DFT results

Q: What does r2SCAN+rVV10 give for rhombohedral Cs3AuSe2 (R-3c)?
A: The volume is 43.1 Å^3/atom.